DFT results

Formula, Space group, Method, Result
FeGaN2, I-42d, r2SCAN, theoretical bandgap 1.51 eV
Ni2Cu3Al3, R-3m, r2SCAN, magnetic moment per atom 0.00 μ_B/atom